First-principles data

CdSn4Se5 (I4/m) (biaxial ε∥ = +0.75%, (001) plane) was studied in rMS-RPBEl (remark: doubtful: the cells may differ in a second way, such as a distortion that only some of them made, so their differences needn't come from the stated change), where its energy relative to the unstrained cell equals 0.676 meV/atom and its mean in-plane stress, positive in tension equals 0.845 GPa.